rigid-ion Morse (force field) gives strontium titanium oxide (P63/mmc) (+3.6% (0001) biaxial strain, out-of-plane dimension fixed) an energy relative to the unstrained structure of 32.16 meV/atom and an average in-plane stress (σ_xx + σ_yy)/2 (tensile > 0) of 10.44 GPa.

SevenNet-l3i5 (machine-learned potential) predicts that YSc2N3 (P-3m1) (+0.5% biaxial strain in the (0001) plane) has an energy relative to the unstrained structure of 0.738 meV/atom and an average in-plane stress (σ_xx + σ_yy)/2 (tensile > 0) of 1.879 GPa.

MACE-MPA-0 (machine-learned potential) predicts that Zn5Se2Te3 (R3m) (-2.4% biaxial strain in the (0001) plane) has an energy relative to the unstrained structure of 10.09 meV/atom and an average in-plane stress (σ_xx + σ_yy)/2 (tensile > 0) of -2.525 GPa.

PET-MAD-S 1.6 (machine-learned potential) predicts that MgZnO2 (P3m1) (-0.75% biaxial strain in the (11-20) plane) has an energy relative to the unstrained structure of 0.698 meV/atom and an average in-plane stress (σ_xx + σ_yy)/2 (tensile > 0) of -1.252 GPa.

PBEsol gives zincblende cuprous bromide ((001)-plane biaxial strain: +3%) an energy relative to the unstrained structure of 4.105 meV/atom and an average in-plane stress (σ_xx + σ_yy)/2 (tensile > 0) of 1.022 GPa.

PET-MAD-S 1.6 (machine-learned potential) predicts that HfZr2S6 (P-3m1) ((10-10)-plane biaxial strain: -1.2%) has an energy relative to the unstrained structure of 2.464 meV/atom and an average in-plane stress (σ_xx + σ_yy)/2 (tensile > 0) of -1.786 GPa.

MEAM (force field) gives 10H-silicon carbide (P3m1) ((0001)-plane biaxial strain: +1.2%) an energy relative to the unstrained structure of 5.521 meV/atom and an average in-plane stress (σ_xx + σ_yy)/2 (tensile > 0) of 7.018 GPa.

PBE gives beta-YDS (C2/m) (uniaxial strain ε = -0.8% along [001]) an energy relative to the unstrained structure of 0.356 meV/atom and a σ (uniaxial, tension positive) of -0.943 GPa.

MACE-MPA-0 (machine-learned potential) gives Sc2In (P63/mmc) (+1% biaxial strain in the (11-20) plane) an energy relative to the unstrained structure of 1.749 meV/atom and an average in-plane stress (σ_xx + σ_yy)/2 (tensile > 0) of 1.178 GPa.

MACE-MPA-0 (machine-learned potential) predicts that Cs3BrI2 (P4/mmm) ((001)-plane biaxial strain: +1%) has an energy relative to the unstrained structure of 0.698 meV/atom and an average in-plane stress (σ_xx + σ_yy)/2 (tensile > 0) of 0.231 GPa.

PET-OMat-S (machine-learned potential) predicts that an isolated sheet of CoCrS2Br2 (+0.5% equibiaxial in-plane strain) has an energy relative to the unstrained structure of 0.415 meV/atom and a mean normal membrane stress (tension positive) of 0.492 N/m.

rigid-ion Morse (force field) predicts that ordered Mg0.6Zn0.4O (R-3m) (under +1.12% shear between [1-100] and [11-20]) has an energy relative to the unstrained structure of 0.388 meV/atom and a shear stress of 1.190 GPa.

r²SCAN gives WSiC2 (Cm) (+1% [100] uniaxial strain, lateral dimensions fixed) an energy relative to the unstrained structure of 1.499 meV/atom and a σ (uniaxial, tension positive) of 4.185 GPa.

SevenNet-0+D3(BJ) (machine-learned potential) gives CdZnPt2F12 (P-1) (-4.5% (001) biaxial strain, out-of-plane dimension fixed) an energy relative to the unstrained structure of 15.49 meV/atom and an average in-plane stress (σ_xx + σ_yy)/2 (tensile > 0) of -4.542 GPa.

PBE predicts that CsO3Cl (R3m) ((11-20)-plane biaxial strain: -0.75%) has an energy relative to the unstrained structure of 0.372 meV/atom and an average in-plane stress (σ_xx + σ_yy)/2 (tensile > 0) of -0.161 GPa.

GFN1-xTB (tight binding) gives ordered In0.2Ga0.8N (R3m) ((0001)-plane biaxial strain: +1.5%) an energy relative to the unstrained structure of 3.582 meV/atom and an average in-plane stress (σ_xx + σ_yy)/2 (tensile > 0) of 2.713 GPa.

r²SCAN predicts that LaAlSi (I41md) ((001)-plane biaxial strain: +1%) has an energy relative to the unstrained structure of 2.138 meV/atom and an average in-plane stress (σ_xx + σ_yy)/2 (tensile > 0) of 1.504 GPa.

PET-MAD-S 1.6 (machine-learned potential) predicts that MnRuP2 (P21/m) ((100)-plane biaxial strain: -3%) has an energy relative to the unstrained structure of 27.41 meV/atom and an average in-plane stress (σ_xx + σ_yy)/2 (tensile > 0) of -12.64 GPa.

PBEsol gives an isolated sheet of Bi3SbTe6 (+1.5% equibiaxial in-plane strain) an energy relative to the unstrained structure of 2.934 meV/atom and a mean normal membrane stress (tension positive) of 1.027 N/m.

rev-vdW-DF2 gives 2H-tungsten telluride (+2.4% (0001) biaxial strain, out-of-plane dimension fixed) (remark: doubtful) an energy relative to the unstrained structure of 13.73 meV/atom.

LDA gives ordered W0.5Mo0.5 (Cmmm) (+2% (001) biaxial strain, out-of-plane dimension fixed) an energy relative to the unstrained structure of 26.23 meV/atom and an average in-plane stress (σ_xx + σ_yy)/2 (tensile > 0) of 13.07 GPa.

PET-OMat-S+D3(BJ) (machine-learned potential) predicts that AlBNP (P-6m2) ((0001)-plane biaxial strain: +2%) has an energy relative to the unstrained structure of 20.37 meV/atom and an average in-plane stress (σ_xx + σ_yy)/2 (tensile > 0) of 10.84 GPa.

PBE predicts that Hf3SnO8 (Pmm2) (uniaxial strain ε = -1% along [100]) has an energy relative to the unstrained structure of 0.724 meV/atom and a σ (uniaxial, tension positive) of -1.856 GPa.

MACE-MPA-0 (machine-learned potential) predicts that Ta2VMn (P2/m) ((001)-plane biaxial strain: +1%) has an energy relative to the unstrained structure of 2.903 meV/atom and an average in-plane stress (σ_xx + σ_yy)/2 (tensile > 0) of 2.997 GPa.

PBE+D3 predicts that K2Sb2Al2O7 (P-3m1) (+3.6% shear strain between [1-100] and [0001]) has an energy relative to the unstrained structure of 0.753 meV/atom and a shear stress of 0.384 GPa.

r²SCAN gives Ba2LaSbO6 (R-3) ((0001)-plane biaxial strain: -2%) an energy relative to the unstrained structure of 8.236 meV/atom and an average in-plane stress (σ_xx + σ_yy)/2 (tensile > 0) of -3.989 GPa.

PBEsol gives SnSi2O6 (C222) (+3% uniaxial strain along [010], other dimensions held) an energy relative to the unstrained structure of 4.106 meV/atom and a σ (uniaxial, tension positive) of 2.936 GPa.

PBEsol+D3(BJ) predicts that paraguanajuatite (bismuth triselenide) ((0001)-plane biaxial strain: +0.8%) has an energy relative to the unstrained structure of 0.876 meV/atom and an average in-plane stress (σ_xx + σ_yy)/2 (tensile > 0) of 0.683 GPa.

MACE-MPA-0 (machine-learned potential) gives double perovskite BYNO (uniaxial strain ε = -4.5% along [111]) an energy relative to the unstrained structure of 17.23 meV/atom and a σ (uniaxial, tension positive) of -8.031 GPa.

PBE gives VWC2 (P-6m2) (under +4.5% shear between [1-100] and [0001]) (remark: doubtful: it includes the strain energy of another functional's geometry) an energy relative to the unstrained structure of 9.669 meV/atom.

PET-OMat-S (machine-learned potential) predicts that CdMnS2 (Cm) (-2.4% [010] uniaxial strain, lateral dimensions fixed) has an energy relative to the unstrained structure of 3.438 meV/atom and a σ (uniaxial, tension positive) of -1.936 GPa.

PBE predicts that CLYC (cesium lithium yttrium chloride) (uniaxial strain ε = -2.4% along [001]) has an energy relative to the unstrained structure of 0.924 meV/atom and a σ (uniaxial, tension positive) of -0.408 GPa.